Computed values

Calculations on V_O–2H complex near the interface of a-Al2O3 on a-SiO2 (d_int = 1.2 Å (in a-Al2O3, from interface #1)) with hybrid DFT (HSE06) (remark: one site in one model; the passivant doesn't stay bonded at the defect; this method missed its lab check) yield an isotropic Al-27 hyperfine coupling of the atom with the most spin (charge state +3) of 534.8 MHz.
Calculations on a V_O centre in the near-interface region of Al2O3 on cation-terminated In0.5Ga0.5As(001) (4.5 Å into the amorphous Al2O3 from interface 2, the lower cation-terminated (001) face of In0.5Ga0.5As against Al2O3, at a site bonded to 3 Al) with hybrid DFT (HSE06) (remark: one site in one model; this method missed its lab check) yield an isotropic Al-27 hyperfine coupling of the atom with the most spin (charge state +1) of 436.9 MHz.
Calculations on an O vacancy near the interface of amorphous Al2O3 on amorphous In3GaZn2O8 (4.2 Å into the amorphous Al2O3 from interface 1, at a site bonded to 3 Al) with hybrid DFT (HSE06) (remark: one site in one model; this method missed its lab check) yield an isotropic Al-27 hyperfine coupling of the atom with the most spin (charge state +1) of 168.1 MHz.